Computed values

Within PBEsol, HfZrO4 (space group Pmn21) is found to have a total (electronic + ionic) dielectric constant of 26. Experimentally, Hf0.5Zr0.5O2 (alloy, mixed orthorhombic/tetragonal) has a static permittivity of 61 (298 K, 10 nm ALD film, oxygen-deficient (0.1 s ozone dose), 1 kHz, zero bias, small-signal capacitance).

Within PBEsol, Sr4YSc7O16 (space group Pm) is found to have a total (electronic + ionic) dielectric constant of 20.

Al₄CN₂O (space group I4̄2m, tetragonal) was studied in r2SCAN, where its total (electronic + ionic) dielectric constant equals 9.

Within PBEsol, InAlGa2S6 (space group Cm) is found to have a total (electronic + ionic) dielectric constant of 15.